Hf$_{6}$Al$_{2}$N (No. 225), neutral H$_\text{i}$, 36 atoms per supercell; r²SCAN-L; density of states within about 0.4 eV of the Fermi level: 0.707 states/eV per atom
GeSbTe (Pnna); r²SCAN; mean electron effective mass: 0.41 m_e
Sn5TeSe5 (P-1), S substituting for Se (site 1 of 3), 1 in 15; GGA-PBEsol; density of states within about 0.4 eV of the Fermi level: 0.428 states/eV per atom
GaAlBP3 (Imm2); r²SCAN; volume: 17 Å³/atom
AlB2-type ZrB$_{2}$, S$_\text{B}$, site fraction 1/16; SCAN; density of states within about 0.4 eV of the Fermi level: 0.253 states/eV per atom
InAl$_{2}$C (No. 194), Ga$_\text{In}$, site fraction 1/8; GGA-PBEsol; substitution energy: -0.1 eV
(100)-oriented MoPt$_{2}$ surface (No. 71), 9.6 Å slab; r²SCAN; density of states within about 0.2 eV of the Fermi level: 0.587 states/eV per atom
Rb$_{2}$ThAg$_{2}$Se$_{4}$ (No. 12), Sb$_\text{Se}$ (4-fold site), doped with 12.5% antimony; r²SCAN (remark: doubtful); net spin moment of the cell: 0.333 μB; largest spin moment on one atom: 0.095 μB
thortveitite-type Ca$_{2}$As$_{2}$O$_{7}$, Se$_\text{O}$ (site 1 of 3), site fraction 1/21; HSE (remark: doubtful: the cell's symmetry or starting geometry may have kept it from a lower structure); calculated widest gap near the Fermi level: 3.200 eV; calculated gap between filled and empty levels: 3.200 eV
Hf2TaSi2 (P4/mbm), (100) surface, 6.8 Å film; r²SCAN; mean distance to the nearest neighbour: 2.585 Å; distance between the film's outermost nuclei: 5.503 Å; shortest distance between two atoms: 2.446 Å
CrB4 (Pnnm); GGA-PBEsol; density of states within about 0.2 eV of the Fermi level: 0.084 states/eV per atom
ScMnRuSi$_{2}$ (No. 119); optB88-vdW; net magnetic moment: 0.5 μB/atom
GaSn$_{2}$Bi (No. 122); GGA-PBEsol; formation energy: 0.1 eV/atom
(100)-oriented CuIn$_{2}$AsTe$_{2}$ surface (No. 119), 8.7 Å slab; HSE; ionization energy: 4.8 eV
In$_{5}$Ga$_{2}$P$_{4}$As$_{3}$ (No. 8), neutral V$_\text{As}$ (next to 1 Ga and 3 In), 42-atom simulation cell, with respect to the elemental phases; SevenNet-l3i5 (machine-learned potential); formation energy: 2.0 eV
ordered Hf$_{2.5}$Zr$_{0.5}$CN$_{2}$ (No. 164); WC; density of states within about 0.4 eV of the Fermi level: 0.253 states/eV per atom
(010)-oriented Nb$_{8}$Ir surface (No. 69), 9.7 Å slab; DFT-LDA; work function: 3.6 eV
(100)-oriented LaNiAs$_{2}$ surface (No. 129), 5.9 Å slab; HSE12; work function: 3.6 eV
BaMgAu$_{2}$Zn$_{2}$ (No. 12), neutral O$_\text{i}$, 24-atom simulation cell, with respect to the elemental phases; MS-B86bl (remark: doubtful: it includes the strain energy of another functional's geometry); formation energy: -2.9 eV
Ti$_{3}$TaNb$_{2}$Ge$_{4}$ (No. 38); PET-OMat-S (machine-learned potential); bulk modulus: 156 GPa
BaPt$_{4}$Ge$_{12}$ (No. 204), Al$_\text{Pt}$, site fraction 1/8; r²SCAN; lattice constant a: 8.743 Å; mean distance from the doped site to its 6 nearest neighbours: 2.642 Å; change in volume per atom: 0.850 %
ordered In$_{0.75}$Al$_{0.25}$P$_{0.25}$As$_{0.75}$ (No. 6), Cd$_\text{Al}$, site fraction 1/4; GGA-PBEsol; substitution energy: 1.2 eV
BaRhTeO6 (P312), (11-20) surface, 5.2 Å film; GGA-PBEsol; largest spin moment on one atom: 0.434 μB
Sr4MnRe3Si4 (I-42m); HISS (remark: not the ground state); volume: 24 Å³/atom